Experiment gives Sn (I41/amd) a mean surface energy of 0.685 J/m² (in Sn vapour, wire stretching). We ran DFT-LDA on a (100)-oriented beta-Sn surface [#141] (slab thickness = 17.3 Å) and found that its surface energy is 0.57 J/m².

When the (11-20) surface of CoAl2 [P-3m1] (5.5 Å film) is calculated with CHGNet 0.3.0 (machine-learned potential), the surface energy is 1.35 J/m².

When a (111)-oriented Ag3 V1 surface [#221] (slab thickness = 7.2 Å) is calculated with GGA-PBE, the surface energy is 0.95 J/m².

We ran GGA-PBE on the (001) surface of FeTi2S2Se2 [C2/m] (15.7 Å film) (remark: doubtful: it includes the strain energy of another functional's geometry) and found that its surface energy is 1.15 J/m².

We ran LDA+U on the (110) surface of MgV2O6 [C2/m] (13.0 Å film) (remark: doubtful: it includes the strain energy of another functional's geometry) and found that its surface energy is 0.93 J/m².

We ran GGA-PBEsol on the (001) surface of Cu4TiS4 [I-42m] (10.5 Å film) and found that its surface energy is 0.34 J/m².

When a (001)-oriented Hf2 N3 Ti1 surface [#71] (slab thickness = 9.4 Å) is calculated with GGA-PBE, the surface energy is 2.73 J/m².

We ran r²SCAN on a (110)-oriented Al2 As1 P1 surface [#31] (slab thickness = 10.2 Å) and found that its surface energy is 0.83 J/m².